Calculations on an In atom (with a share of the trapped electrons; neighbours O at 2.20, 2.21 and 2.22 Å; nearest metal In at 2.81 Å; 2.24 Å from the defect) at an O vacancy (charge 0; the missing O was bonded to 3 In and 1 Ga; nearest metals In at 2.0 Å, Ga at 2.0 Å, In at 2.2 Å, In at 2.5 Å and Zn at 3.5 Å) in amorphous InGaZnO4 of low density (4.75 g/cm³) with HSE06 ΔSCF on r2SCAN geometries (remark: not checked against measurements; a learned potential made the glass) yield a core-level In 3d binding-energy shift (relative to its element's mean in the defect-free film) of 0.18 eV.